Computed values

r2SCAN+rVV10 predicts that the alpha-LiFeO2-type InLiO2(100) surface has a surface energy of 1.1 J/m2.
r2SCAN+rVV10 predicts that the (130) surface plane of Ti4MoTe4 (titanium molybdenum telluride) (space group I4/m) has a surface energy of 0.6 J/m2.
DFT (r2SCAN) gives the (100) surface plane of Pb4Zr3TiO12 (lead zirconium titanium oxide) (space group Pm) a surface energy of 0.9 J/m2.
DFT (r2SCAN) gives the ordered Mg0.2Cd0.8O(132) surface (space group I-4) a surface energy of 1.0 J/m2.